Computed values

Nb2W (Fmmm, No. 69); r²SCAN; interband contribution to ε2 at 0.5 eV 59; interband contribution to ε2 at 0.75 eV 36; interband contribution to ε2 at 1 eV 26; interband contribution to ε2 at 1.25 eV 21; interband contribution to ε2 at 1.5 eV 20; interband contribution to ε2 at 2 eV 23
NaCo(CO3)(PO4) (P2_1, No. 4); r2SCAN+U; electric field gradient Vzz at Na -1.12 ×10²¹ V/m²; ηQ(Na) 0.56; magnitude of the Na quadrupole coupling constant 2.81 MHz; highest Na NQR frequency 1.47 MHz; electric field gradient Vzz at Co -14.6 ×10²¹ V/m²; ηQ(Co) 0.38
Ba2Mg6PdZn (Fm-3m, No. 225); r²SCAN; net magnetization 0.073 T; spin polarization at EF 37 %
ThSiH (Cmcm); r²SCAN; electric field gradient Vzz at H -0.11 ×10²¹ V/m²; ηQ(H) 0.01; magnitude of the H quadrupole coupling constant 0.0078 MHz; highest H NQR frequency 0.0059 MHz